Computed values

When the dissociation of adsorbed Al(CH3)3Br into adsorbed Al(CH3)3 and Br on W(110) is calculated with optB88-vdW//rev-vdW-DF2 (remark: the same calculation in rev-vdW-DF2 missed its lab check; a bond is so stretched that an adsorbate may be little more than its pieces; no saddle, as the path falls straight to the products; further bonds break past the saddle), the maximum energy along the proposed reaction path, relative to the adsorbed reactant is 0.14 eV.

We ran HSE06 on r2SCAN geometries on Si3Ge (P-4m2) at a substitutional Te doping level of 1.5×10²¹/cm³ (12.5% of Ge positions) (chemically ordered alloy, periodic neutral impurities, r2SCAN lattice of the undoped host, spin-orbit coupling neglected) (remark: this method missed its lab check; the sampled k-points may miss some valleys) and found that its electron optical mass in the jellium-doped pure host at equal carrier density is 0.422 m_0 and its unscreened plasma frequency of the undoped host with the same number of electrons in a jellium background is 3.14 eV.

When the reaction N-H* + RuO4 → N* and (RuO4·H)* on TiN(111) with NH adsorbed at full coverage in the would-be N positions of the next layer (0.93 nm² supercell) is calculated with r2SCAN+rVV10 (remark: this method missed its lab check on barriers; a structure isn't fully relaxed; includes a rearrangement of the surface), the reaction barrier from the adsorbed state is 0.47 eV.

When the reaction Al(CH3)3(g) → Al(CH3)2* + CH3* (dissociative adsorption; Al(CH3)2 goes to the P atom and CH3 to the In atom) at two bonded surface atoms (bare In and bare P) on clean InP(110) surface (1.47 nm² supercell) is calculated with HSE06-D3(BJ)//r2SCAN+rVV10 (remark: r2SCAN+rVV10 missed its lab check on barriers), the reaction barrier with respect to the adsorbed initial state is 0.41 eV, the transition-state energy relative to the separated reactants is -1.15 eV and the Ea,rev is 0.35 eV.